Simulation summary

| Crystal | Space group | Theory | Result |
|---|---|---|---|
| H2InI5 | P1 | HSE06+D3(BJ) | computed E_gap 3.18 eV |
| Nb5Ta2 intermetallic | R-3m | HSE06 | mean density of states in a window of roughly ±0.2 eV centred on EF 1.176 states/eV per atom |